a-HfO₂ (6.7 OH/nm²), N atom (in C6H16HfN2; bonded to 2 C and Hf; one of 2 alike) of the adsorbed product of the step O-H* + O-Hf(NEtMe)3* → (O)2Hf(NEtMe)2* + HNEtMe (earlier: Hf(NEtMe)4 binds at O-H and loses NEtMe as HNEtMe), adsorbate coverage of 0.84 per nm² by PBEsol ΔSCF on r2SCAN+rVV10 geometries (remark: not checked against measurements; one small patch, and a learned potential made the glass; the product may have lower forms) -> core-level N 1s binding-energy shift (relative to N bonded to 2 C and Hf in gaseous Hf(NEtMe)4) -0.97 eV
Si(100)-(2×1) with every dimer capped by one OH and one H, the OH groups aligned on one side of the row, N atom (in a molecule with no bond to the surface; bonded to C and N; accepting an H bond from O) of intact adsorbed 1,2,4-triazole, adsorbate coverage of 0.85 per nm² by HSE06 ΔSCF on r2SCAN+rVV10 geometries (remark: not checked against measurements; the surface is metastable, as it has a lower form) -> core-level N 1s binding-energy shift (relative to N bonded to C and N in gaseous triazole) -1.18 eV
zinc-blende boron nitride, S_N–Hᵢ pair, charge 0, atom: N with 4 B at 1.54 to 1.57 Å, 1.9 Å from the defect by r2SCAN ΔSCF (remark: such values missed their lab check) -> core-level N 1s binding-energy shift (relative to the perfect crystal) -0.46 eV, initial-state part of the N 1s shift (relative to the perfect crystal) -0.31 eV, final-state (screening) part of the N 1s shift (relative to the perfect crystal) -0.15 eV
hydroxylated (001) surface of anatase TiO₂ with 4.7 terminal OH groups per nm², N atom (bonded to 2 C and Hf; one of 2 alike) of intact adsorbed HfCp(NMe2)3, adsorbate coverage of 0.78 per nm² by PBEsol ΔSCF on r2SCAN+rVV10 geometries (remark: not checked against measurements; the real surface's full reconstruction is left out; at best metastable, as a reacted form is lower) -> core-level N 1s binding-energy shift (relative to N bonded to 2 C and Hf in gaseous HfCp(NMe2)3, a mean over 3 such atoms) 0.02 eV
bare (111) surface of cubic bixbyite In₂O₃, N atom (bonded to 2 C, and to In of the surface) of intact adsorbed pyridine, adsorbate coverage of 0.56 per nm² by PBEsol ΔSCF on r2SCAN+rVV10 geometries (remark: not checked against measurements) -> core-level N 1s binding-energy shift (relative to N bonded to 2 C in gaseous pyridine) 0.43 eV
SiO₂/Si₃N₄ stack, N atom (bonded to 3 Si at 1.75 to 1.76 Å; 4.8 Å from the defect's centre; 5.0 Å into the amorphous Si3N4 from the other interface) at an N vacancy (charge -3; 6.2 Å into the amorphous Si3N4 from the interface) in a stack by r2SCAN ΔSCF on HSE06 geometries (remark: atoms' shifts narrowly missed their lab check; one small model of the interface; not converged with the cell's size) -> core-level N 1s binding-energy shift (relative to the mean line inside the amorphous Si3N4 without the defect) -1.09 eV
coherent epitaxial film of Al₀.₂₅Ga₀.₇₅N on the (0001) surface of GaN, N atom (bonded to 1 H at 1.00 Å and 3 Ga at 1.96 Å; bonded to the added H; 3.9 Å into the GaN from the interface at the Ga face (0001) of GaN) at interstitial H (charge +1; 5.0 Å into the GaN from the interface at the Ga face (0001) of GaN) in a stack by PBEsol ΔSCF on HSE06 geometries (remark: atoms' shifts narrowly missed their lab check; one small model of the interface; the alloy is an ordered stand-in) -> core-level N 1s binding-energy shift (relative to the same atom without the defect) 1.09 eV, initial-state part of the N 1s shift (relative to the same atom without the defect) 0.70 eV, final-state (screening) part of the N 1s shift (relative to the same atom without the defect) 0.39 eV
bare β-Si3N4(10-10), N atom (bonded to 2 C and Hf; one of 2 alike) of intact adsorbed Hf(NMe2)4, coverage 0.76 per nm² by PBEsol ΔSCF on r2SCAN+rVV10 geometries (remark: not checked against measurements; at best metastable, as a reacted form is lower; a bond of the surface opens) -> core-level N 1s binding-energy shift (relative to N bonded to 2 C and Hf in gaseous Hf(NMe2)4) 1.54 eV
bare NiSi(010), in the setting Pnma, whose b is the shortest axis, N atom (bonded to 2 C and Sn; one of 2 alike) of intact adsorbed Sn(NMe2)4, coverage 0.44 per nm² by r2SCAN ΔSCF on r2SCAN+rVV10 geometries (remark: not checked against measurements; the thin slab distorts; the surface is metastable, as it has a lower form; at best metastable, as a reacted form is lower) -> core-level N 1s binding-energy shift (relative to N bonded to 2 C and Sn in gaseous Sn(NMe2)4, after adding the adsorbate-free surface's work function) -1.51 eV, initial-state part of the N 1s shift (relative to N bonded to 2 C and Sn in gaseous Sn(NMe2)4, after adding the adsorbate-free surface's work function) 0.31 eV, final-state (screening) part of the N 1s shift (relative to N bonded to 2 C and Sn in gaseous Sn(NMe2)4, after adding the adsorbate-free surface's work function) -1.82 eV
(101) surface of α-cristobalite SiO₂ with a single-silanol density of 4.9 nm⁻², N atom (in a molecule with no bond to the surface; bonded to 2 H and C; accepting an H bond from O) of intact adsorbed ethylenediamine, adsorbate coverage of 0.61 per nm² by r2SCAN ΔSCF on r2SCAN+rVV10 geometries (remark: not checked against measurements) -> core-level N 1s binding-energy shift (relative to N bonded to 2 H and C in gaseous ethylenediamine, a mean over 2 such atoms) 1.11 eV, initial-state part of the N 1s shift (relative to N bonded to 2 H and C in gaseous ethylenediamine, a mean over 2 such atoms) 1.93 eV, final-state (screening) part of the N 1s shift (relative to N bonded to 2 H and C in gaseous ethylenediamine, a mean over 2 such atoms) -0.82 eV
bare β-Ga2O3(010), N atom (in C4H12NSi; bonded to 2 C and Si, and to Ga of the surface) of reacted SiMe2(NMe2)2 (split into C4H12NSi (on Ga and O) and C2H6N (on Ga)), coverage 0.73 per nm² by HSE06 ΔSCF on r2SCAN+rVV10 geometries (remark: not checked against measurements; the surface is metastable, as it has a lower form; other products may be lower) -> core-level N 1s binding-energy shift (relative to N bonded to 2 C and Si in gaseous SiMe2(NMe2)2) 1.82 eV
a-InGaZnO₄ (6.9 OH/nm²), N atom (in C4H13N2OSn; bonded to 2 C and Sn, and to Ga of the surface) of the adsorbed product of the step O-Sn(NMe2)3* + H2O → O-Sn(NMe2)2(OH)* + HNMe2 (earlier: Sn(NMe2)4 binds at O-H and loses NMe2 as HNMe2), adsorbate coverage of 0.86 per nm² by PBEsol ΔSCF on r2SCAN+rVV10 geometries (remark: not checked against measurements; one small patch, and a learned potential made the glass; the surface is metastable, as it has a lower form; the product may have lower forms) -> core-level N 1s binding-energy shift (relative to N bonded to 2 C and Sn in gaseous Sn(NMe2)4) -0.03 eV